Simulation summary

[r2SCAN+rVV10] α-cristobalite SiO₂(101) with 4.9 × 10¹⁴ NH₂ cm⁻², etch step (*O)3SiF + HF(g) + H2O(g) → (*O)2SiF2 + *OH + H2O(g) (HF breaking the Si-O back bond, with H2O as the proton's relay), supercell cross-section 1.63 nm² (remark: not checked against measurements; a proton is already shared or passed in the adsorbed state; other bonds change too; the surface is metastable, as it has a lower form): co-adsorption energy of the two reactant molecules (negative if bound) = -1.31 eV